formula & space group & theory & D_calc [g/cc] & energy relative to competing phases [meV atom⁻¹] & E_coh per atom [eV atom⁻¹] \\
\hline
Tl2Lu2CdTe5 & P3m1 & GGA-PBE & 7.21 & 16 & 3.39 \\